Simulation summary

Calculations on DyAl2Si2 (space group P-3m1) with r2SCAN yield an interband part of Im ε(ω) at a photon energy of 3 eV of 18 and an interband part of Im ε(ω) at a photon energy of 5 eV of 12.

Calculations on tetragonal AuMoV₂ (space group No. 129) with r2SCAN yield an interband part of Im ε(ω) at a photon energy of 3 eV of 20 and an interband part of Im ε(ω) at a photon energy of 5 eV of 11.

Calculations on monoclinic Ge₂SbSe₃Y₆ (space group No. 12) with r²SCAN+rVV10 yield an interband part of Im ε(ω) at a photon energy of 0.5 eV of 0.94, an interband part of Im ε(ω) at a photon energy of 0.75 eV of 0.83, an interband part of Im ε(ω) at a photon energy of 1 eV of 3.2, an interband part of Im ε(ω) at a photon energy of 1.25 eV of 7.5, an interband part of Im ε(ω) at a photon energy of 1.5 eV of 9.6 and an interband part of Im ε(ω) at a photon energy of 2 eV of 9.5.

With r2SCAN, we obtain for monoclinic Ca₄MgRh (space group No. 15) an interband part of Im ε(ω) at a photon energy of 3 eV of 5.0 and an interband part of Im ε(ω) at a photon energy of 5 eV of 2.7.

Calculations on tetragonal In₄MgSc₃ (space group No. 139) with r2SCAN yield an interband part of Im ε(ω) at a photon energy of 3 eV of 15 and an interband part of Im ε(ω) at a photon energy of 5 eV of 9.0.

Calculations on hexagonal Au₂Cu₃Y (space group No. 191) with r2SCAN yield an interband part of Im ε(ω) at a photon energy of 0.5 eV of 63, an interband part of Im ε(ω) at a photon energy of 0.75 eV of 56, an interband part of Im ε(ω) at a photon energy of 1 eV of 31, an interband part of Im ε(ω) at a photon energy of 1.25 eV of 15, an interband part of Im ε(ω) at a photon energy of 1.5 eV of 10 and an interband part of Im ε(ω) at a photon energy of 2 eV of 9.0.

With r2SCAN, we obtain for tetragonal InPd₂Pt₉ (space group No. 123) an interband part of Im ε(ω) at a photon energy of 0.5 eV of 155, an interband part of Im ε(ω) at a photon energy of 0.75 eV of 100, an interband part of Im ε(ω) at a photon energy of 1 eV of 64, an interband part of Im ε(ω) at a photon energy of 1.25 eV of 45, an interband part of Im ε(ω) at a photon energy of 1.5 eV of 34 and an interband part of Im ε(ω) at a photon energy of 2 eV of 21.

Calculations on Ti4MoGa3 (space group I4/mmm) with r2SCAN yield an interband part of Im ε(ω) at a photon energy of 0.5 eV of 34, an interband part of Im ε(ω) at a photon energy of 0.75 eV of 35, an interband part of Im ε(ω) at a photon energy of 1 eV of 25, an interband part of Im ε(ω) at a photon energy of 1.25 eV of 22, an interband part of Im ε(ω) at a photon energy of 1.5 eV of 28 and an interband part of Im ε(ω) at a photon energy of 2 eV of 28.

Calculations on hexagonal AgMg₄Y (space group No. 189) with r2SCAN yield an interband part of Im ε(ω) at a photon energy of 0.5 eV of 81, an interband part of Im ε(ω) at a photon energy of 0.75 eV of 61, an interband part of Im ε(ω) at a photon energy of 1 eV of 39, an interband part of Im ε(ω) at a photon energy of 1.25 eV of 30, an interband part of Im ε(ω) at a photon energy of 1.5 eV of 24 and an interband part of Im ε(ω) at a photon energy of 2 eV of 17.

With r²SCAN+rVV10, we obtain for RbSnGeTe3 (space group Cmcm) an interband part of Im ε(ω) at a photon energy of 3 eV of 13 and an interband part of Im ε(ω) at a photon energy of 5 eV of 8.5.

With r²SCAN+rVV10, we obtain for monoclinic GeSb₃Se₂Y₆ (space group No. 12) an interband part of Im ε(ω) at a photon energy of 0.5 eV of 1.6, an interband part of Im ε(ω) at a photon energy of 0.75 eV of 0.50, an interband part of Im ε(ω) at a photon energy of 1 eV of 1.1, an interband part of Im ε(ω) at a photon energy of 1.25 eV of 8.6, an interband part of Im ε(ω) at a photon energy of 1.5 eV of 9.5 and an interband part of Im ε(ω) at a photon energy of 2 eV of 11.

Calculations on tetragonal HfIr₆Mo (space group No. 123) with r2SCAN yield an interband part of Im ε(ω) at a photon energy of 3 eV of 28 and an interband part of Im ε(ω) at a photon energy of 5 eV of 13.

Calculations on rhombohedral Cu₄P₁₀Si (space group No. 160) with r2SCAN yield an interband part of Im ε(ω) at a photon energy of 0.5 eV of 0.45, an interband part of Im ε(ω) at a photon energy of 0.75 eV of 0.49, an interband part of Im ε(ω) at a photon energy of 1 eV of 2.8, an interband part of Im ε(ω) at a photon energy of 1.25 eV of 3.7, an interband part of Im ε(ω) at a photon energy of 1.5 eV of 7.3 and an interband part of Im ε(ω) at a photon energy of 2 eV of 9.8.

Calculations on Hf6C3ON2 (space group C2/m) with r2SCAN yield an interband part of Im ε(ω) at a photon energy of 0.5 eV of 58, an interband part of Im ε(ω) at a photon energy of 0.75 eV of 45, an interband part of Im ε(ω) at a photon energy of 1 eV of 24, an interband part of Im ε(ω) at a photon energy of 1.25 eV of 13, an interband part of Im ε(ω) at a photon energy of 1.5 eV of 8.8 and an interband part of Im ε(ω) at a photon energy of 2 eV of 5.9.

With r2SCAN, we obtain for rhombohedral B₆Ir₁₂La (space group No. 166) an interband part of Im ε(ω) at a photon energy of 0.5 eV of 73, an interband part of Im ε(ω) at a photon energy of 0.75 eV of 42, an interband part of Im ε(ω) at a photon energy of 1 eV of 33, an interband part of Im ε(ω) at a photon energy of 1.25 eV of 26, an interband part of Im ε(ω) at a photon energy of 1.5 eV of 28 and an interband part of Im ε(ω) at a photon energy of 2 eV of 28.

Calculations on monoclinic BrLa₄P₂Se (space group No. 10) with r²SCAN+rVV10 yield an interband part of Im ε(ω) at a photon energy of 0.5 eV of 29, an interband part of Im ε(ω) at a photon energy of 0.75 eV of 16, an interband part of Im ε(ω) at a photon energy of 1 eV of 16, an interband part of Im ε(ω) at a photon energy of 1.25 eV of 5.7, an interband part of Im ε(ω) at a photon energy of 1.5 eV of 2.8 and an interband part of Im ε(ω) at a photon energy of 2 eV of 1.5.

With r2SCAN, we obtain for HfSe (space group I41md) an interband part of Im ε(ω) at a photon energy of 3 eV of 13 and an interband part of Im ε(ω) at a photon energy of 5 eV of 9.0.

Calculations on CaCu9Sn2 (space group P4/mbm) with r2SCAN yield an interband part of Im ε(ω) at a photon energy of 3 eV of 11 and an interband part of Im ε(ω) at a photon energy of 5 eV of 6.0.

Calculations on NiRhO2 (space group Pmmm) with r²SCAN+U yield an interband part of Im ε(ω) at a photon energy of 0.5 eV of 12, an interband part of Im ε(ω) at a photon energy of 0.75 eV of 11, an interband part of Im ε(ω) at a photon energy of 1 eV of 7.9, an interband part of Im ε(ω) at a photon energy of 1.25 eV of 4.6, an interband part of Im ε(ω) at a photon energy of 1.5 eV of 3.9 and an interband part of Im ε(ω) at a photon energy of 2 eV of 6.1.

Calculations on LaRhGa4 (space group Pmma) with r2SCAN yield an interband part of Im ε(ω) at a photon energy of 0.5 eV of 18, an interband part of Im ε(ω) at a photon energy of 0.75 eV of 22, an interband part of Im ε(ω) at a photon energy of 1 eV of 32, an interband part of Im ε(ω) at a photon energy of 1.25 eV of 39, an interband part of Im ε(ω) at a photon energy of 1.5 eV of 39 and an interband part of Im ε(ω) at a photon energy of 2 eV of 35.

With r2SCAN, we obtain for trigonal CNSbZr₃ (space group No. 164) an interband part of Im ε(ω) at a photon energy of 3 eV of 9.5 and an interband part of Im ε(ω) at a photon energy of 5 eV of 8.9.

Calculations on rhombohedral Ba₂Zn₁₇ (space group No. 166) with r2SCAN yield an interband part of Im ε(ω) at a photon energy of 0.5 eV of 120, an interband part of Im ε(ω) at a photon energy of 0.75 eV of 77, an interband part of Im ε(ω) at a photon energy of 1 eV of 49, an interband part of Im ε(ω) at a photon energy of 1.25 eV of 46, an interband part of Im ε(ω) at a photon energy of 1.5 eV of 43 and an interband part of Im ε(ω) at a photon energy of 2 eV of 34.

Calculations on tetragonal CuLa₃Zn₂ (space group No. 123) with r2SCAN yield an interband part of Im ε(ω) at a photon energy of 0.5 eV of 46, an interband part of Im ε(ω) at a photon energy of 0.75 eV of 30, an interband part of Im ε(ω) at a photon energy of 1 eV of 25, an interband part of Im ε(ω) at a photon energy of 1.25 eV of 28, an interband part of Im ε(ω) at a photon energy of 1.5 eV of 25 and an interband part of Im ε(ω) at a photon energy of 2 eV of 20.

Calculations on rhombohedral ordered CaHg₀.₇₅Cd₀.₂₅ (space group No. 166) with r2SCAN yield an interband part of Im ε(ω) at a photon energy of 0.5 eV of 39, an interband part of Im ε(ω) at a photon energy of 0.75 eV of 12, an interband part of Im ε(ω) at a photon energy of 1 eV of 7.6, an interband part of Im ε(ω) at a photon energy of 1.25 eV of 5.9, an interband part of Im ε(ω) at a photon energy of 1.5 eV of 5.6 and an interband part of Im ε(ω) at a photon energy of 2 eV of 6.4.